Simulation summary

We ran HSE06 on r2SCAN geometries on the (111) coherent twin boundary in GaP (space group #216) (rotational twin, periodic images 34 Å apart) (remark: not checked against measurements) and found that its calculated band gap of the perfect crystal is 2.258 eV.
When the intrinsic SF on (111) in SiC (space group #216) (in-plane biaxial strain of −2% (negative = compressive), periodic array with 51 Å spacing) is calculated with TASK on r2SCAN geometries (remark: not checked against measurements), the calculated band gap of the perfect crystal is 1.849 eV.
When the (10-10) IDB* in CdS (space group #186) (in-plane biaxial strain of +2% (positive = tensile), periodic array with 28 Å spacing) is calculated with DFT (r2SCAN) (remark: not checked against measurements), the calculated band gap of the perfect crystal is 1.482 eV.
We ran HSE06 on r2SCAN geometries on the intrinsic SF on (111) in Si (space group #227) (in-plane biaxial strain of −2% (negative = compressive), periodic array with 44 Å spacing) (remark: not checked against measurements) and found that its calculated band gap of the perfect crystal is 0.950 eV.